Calculations on tantalum tungsten molybdenum phosphide (TaWMoP3) [#146] with PBEsol yield a lowest optical phonon at the zone centre (negative if imaginary) of 151.3 cm⁻¹. Calculations on BiCa2IO6 [#146] with HSE06 yield a lowest optical phonon at the zone centre (negative if imaginary) of 101.0 cm⁻¹. Calculations on indium gallium nitride (In2GaN3) [#164] (at a pressure of 5 GPa) with PBEsol yield a lowest optical phonon at the zone centre (negative if imaginary) of 113.2 cm⁻¹, a mean lattice thermal conductivity at 300 K of 5.964 W/(m K), a lattice thermal conductivity across the c axis at 300 K of 5.672 W/(m K), a lattice thermal conductivity along the c axis at 300 K of 6.548 W/(m K) and a mean lattice thermal conductivity at 300 K with a single isotope of each element of 5.974 W/(m K). With HSE06, we obtain for SrAlF6 [Fm-3m] (+1.2% biaxial strain in the (001) plane) a lowest optical phonon at the zone centre (negative if imaginary) of 47.88 cm⁻¹. Calculations on Al2GeS [#122] with PET-OMAD-S (machine-learned potential) yield a lowest optical phonon at the zone centre (negative if imaginary) of 87.42 cm⁻¹, a mean lattice thermal conductivity at 300 K of 12.33 W/(m K), a lattice thermal conductivity across the c axis at 300 K of 12.65 W/(m K), a lattice thermal conductivity along the c axis at 300 K of 11.71 W/(m K) and a mean lattice thermal conductivity at 300 K with a single isotope of each element of 12.74 W/(m K). Calculations on Cu2GeSnY2 [#156] with PBEsol yield a lowest optical phonon at the zone centre (negative if imaginary) of 101.6 cm⁻¹. With r2SCAN, we obtain for Pb4CGe3 [P-4m2] (-3% biaxial strain in the (001) plane) a lowest optical phonon at the zone centre (negative if imaginary) of 25.37 cm⁻¹. With r2SCAN, we obtain for barium copper cadmium arsenide (Ba3Cu2Cd2As4) [#164] a lowest optical phonon at the zone centre (negative if imaginary) of 36.82 cm⁻¹. Calculations on the Ba-Au-Ga compound BaAu2Ga2 [#139] with vdW-DF-C09 yield a lowest optical phonon at the zone centre (negative if imaginary) of 53.91 cm⁻¹. Calculations on copper aluminum iodide (CuAlI4) [#82] with PBEsol yield a lowest optical phonon at the zone centre (negative if imaginary) of 38.62 cm⁻¹, a mean electronic relative permittivity of 4.641, a long-wavelength refractive index (mean over directions) of 2.154 and a birefringence (extraordinary less ordinary index) of 0.073. With PBEsol, we obtain for strontium silver oxide (SrAgO2) [#123] a lowest optical phonon at the zone centre (negative if imaginary) of 91.81 cm⁻¹. With PBEsol, we obtain for Li2MgRb2Se4Zn [#21] a lowest optical phonon at the zone centre (negative if imaginary) of 56.56 cm⁻¹, a mean electronic relative permittivity of 4.758 and a long-wavelength refractive index (mean over directions) of 2.181. Calculations on the V-Mo-Cu compound V2MoCu [#225] with PET-OMat-S (machine-learned potential) yield a lowest optical phonon at the zone centre (negative if imaginary) of 179.9 cm⁻¹. With r2SCAN, we obtain for the Ni-Al compound Ni2Al [#36] a lowest optical phonon at the zone centre (negative if imaginary) of 80.05 cm⁻¹. With PET-MAD-S 1.6 (machine-learned potential), we obtain for B3PAsSb [Imm2] a lowest optical phonon at the zone centre (negative if imaginary) of 140.1 cm⁻¹, a mean lattice thermal conductivity at 300 K of 185.7 W/(m K) and a mean lattice thermal conductivity at 300 K with a single isotope of each element of 223.9 W/(m K). With r2SCAN, we obtain for magnesium hafnium oxide (MgHfO3) [#12] a lowest optical phonon at the zone centre (negative if imaginary) of 63.63 cm⁻¹, a mean electronic relative permittivity of 3.602 and a long-wavelength refractive index (mean over directions) of 1.898.